First-principles data

β-Si3N4(0001) with 6.0 Cl and 6.0 NH per nm², etch step (*N)2(*NH)SiCl + HCl(g) → (*N)2SiCl2···*NH2 (HCl adding across the Si-N back bond (to *NH)), 1.50 nm² cell | rev-vdW-DF2//r2SCAN+rVV10 (remark: not checked against measurements) | adsorption energy before reaction (negative if bound) -0.16 eV | reaction energy (from the separated reactants to the product) 1.66 eV
OH-covered SiO2 (0001) surface (α-quartz model) with 9.7 silanediol-type hydroxyls per nm², counted as OH, etch step (*O)2Si(OH)2 + HCl(g) → (*O)SiCl(OH)2 + *OH (HCl breaking the Si-O back bond), lateral cell area of 1.44 nm² | RPBE//r2SCAN+rVV10 (remark: not checked against measurements) | adsorption energy before reaction (negative if bound) 0.07 eV | reaction energy (from the separated reactants to the product) 1.41 eV | reaction energy (from the separated reactants to the product, at the best site found) 0.74 eV
monoclinic HfO2(-111) ALD starting surface with 2.3 terminal hydroxyls and 2.3 bridging hydroxyls (OH) per nm², reaction O-Hf(MeCp)2(OMe)* + H2O → O-Hf(MeCp)2(OH)* + MeOH (co-reactant's ligand exchange; following O-H* + Hf(MeCp)2Me(OMe) → O-Hf(MeCp)2(OMe)* + CH4; the grafted Hf is bonded to one O of the surface), 1.31 nm² slab cell | rev-vdW-DF2//r2SCAN+rVV10 (remark: not checked against measurements) | adsorption energy before reaction (negative if bound) -1.10 eV | reaction energy (from the separated reactants to the separated products) -0.01 eV | reaction energy (from the separated reactants to the separated products, at the best site found) -0.20 eV | reaction energy (from the separated reactants to the adsorbed products, before desorption) -0.48 eV | desorption energy of the gaseous product 0.47 eV
otherwise H-covered Ge(001) with a (2×1) reconstruction, reaction SiH3Cl(g) → SiH3* + Cl* (dissociative adsorption) at the two atoms of one dimer (bare Ge and bare Ge), 2.56 nm² slab cell | rev-vdW-DF2//r2SCAN+rVV10 (remark: not checked against measurements) | adsorption energy before reaction (negative if bound) -0.36 eV | reaction energy (from the separated reactants to the product) -1.30 eV
H/Si(110) surface, H-covered everywhere but the reaction site, reaction SiH3CH3(g) → SiH2CH3* + H* (dissociative adsorption) at two bonded surface atoms (bare Ge and bare Ge), 1.25 nm² slab cell | HSE06-D3(BJ)//r2SCAN+rVV10 with a CCSD(T) cluster correction (remark: not checked against measurements) | adsorption energy before reaction (negative if bound) -0.44 eV | reaction energy (from the separated reactants to the product) -1.89 eV
Si(100) 2×1 with both atoms of every dimer bearing one F, etch step (*Ge)SiF3 + HF(g) → *GeH + SiF4(g) (HF breaking the last Si-Ge back bond; once the site has reacted with 2 F2; Ge in place of three of the site's Si neighbours), lateral cell area of 1.18 nm² | HSE06-D3(BJ)//r2SCAN+rVV10 (remark: not checked against measurements) | adsorption energy before reaction (negative if bound) -0.34 eV | reaction energy (from the separated reactants to the separated products) -1.14 eV
clean GaN(10-10) surface under −3.0% in-plane strain, reaction NH3(g) → NH2* + H* (dissociative adsorption; NH2 goes to the Ga atom and H to the N atom) at two bonded surface atoms (bare Ga and bare N), 1.24 nm² slab cell | HSE06-D3(BJ)//r2SCAN+rVV10 (remark: not checked against measurements) | adsorption energy before reaction (negative if bound) -1.75 eV | reaction energy (from the separated reactants to the product) -2.52 eV
bare (10-10) facet of AlN, etch step Cl2(g) → Cl (on 1 Al and 1 N) + Cl (on 1 Al) (Cl2 breaking its Cl-Cl bond), lateral cell area of 0.93 nm² | HSE06-D3(BJ)//r2SCAN+rVV10 (remark: not checked against measurements) | adsorption energy before reaction (negative if bound) -1.11 eV | reaction energy (from the separated reactants to the product) -3.25 eV
non-crystalline AlOF, ligand transfer F* + AlCl(CH3)2 → Cl* + AlF(CH3)2, which hands Cl to a top Al atom (originally bonded to 4 F and 2 O), lateral cell area of 1.39 nm² | HSE06-D3(BJ)//r2SCAN+rVV10 (remark: not checked against measurements; one site of one small amorphous model; the starting site has a lower form) | adsorption energy before reaction (negative if bound) -1.71 eV | reaction energy (from the separated reactants to the separated products) 0.18 eV | reaction energy (from the separated reactants to the adsorbed products, before desorption) -1.99 eV | desorption energy of the gaseous product 2.17 eV | reaction energy (from the separated reactants to the separated products, in the surface's lowest form found) 0.05 eV
fluorinated β-Ga2O3 (010) surface with an F coverage of 11.6 nm⁻², ligand transfer F* + SiHCl(CH3)2 → Cl* + SiHF(CH3)2, which hands Cl to a top Ga atom (originally bonded to 3 F and 2 O), lateral cell area of 1.37 nm² | r2SCAN+rVV10 (remark: not checked against measurements; the surface is metastable, as it has a lower form) | adsorption energy before reaction (negative if bound) -1.08 eV | reaction energy (from the separated reactants to the adsorbed products, before desorption) -0.63 eV
bare Rh(111), reaction H2 → H* + H* (dissociative adsorption), 0.99 nm² cell | rev-vdW-DF2//r2SCAN+rVV10 (remark: not checked against measurements; its electronic state is in doubt; r2SCAN+rVV10's magnetism here may be an artefact) | adsorption energy before reaction (negative if bound) -0.45 eV | reaction energy (from the separated reactants to the product) -1.01 eV
otherwise H-covered Ge(001) with a (2×1) reconstruction, reaction Si2H6(g) → SiH3* + SiH3* (dissociative adsorption; SiH3 goes to the Ge atom and SiH3 to the Sn atom) at the two atoms of one dimer (bare Ge and bare Sn), 2.56 nm² slab cell | HSE06-D3(BJ)//r2SCAN+rVV10 with a ωB97M-V cluster correction (remark: not checked against measurements) | adsorption energy before reaction (negative if bound) -0.57 eV | reaction energy (from the separated reactants to the product) -2.00 eV